Simulation summary

crystal, space group, system, theory, result
InAlO3, "Pm-3m, cubic", -, r2SCAN meta-GGA, volume per atom 10 Å³ per atom
WSSe, P-3m1, -1.5% biaxial strain in the (0001) plane, PET-OMat-S+D3(BJ) (machine-learned potential), E(ε) − E(0) 6.696 meV atom⁻¹; avg. in-plane stress (+ = tension) -3.899 GPa